First-principles data

| formula | case | theory | Si-Si bond distance (bond to the leaving group) [angstrom] |
|---|---|---|---|
| the second intermediate in the aqueous cleavage of the Si-Si bond of Si(SiH3)(OH)2-SiH3 (a cluster model of silicon) by water | 6 further explicit waters, in pure water, associative path; at this point: with the bond broken and a new group on the center | B3LYP-D4/C-PCM | 4.281 |